First-principles data

Mn5WP6O24 in P1 was studied in r2SCAN+U, where its electron mass (along [011]) equals 1.1 m_e, its electron mass (at 6° from [110]) equals 4.9 m_e and its electron mass (at 6° from [101]) equals 13 m_e.
GaCsHP3O10 in Pca2_1 was studied in DFT (r2SCAN), where its electron mass (along b) equals 0.49 m_e, its electron mass (along a) equals 0.50 m_e and its electron mass (along c) equals 0.54 m_e.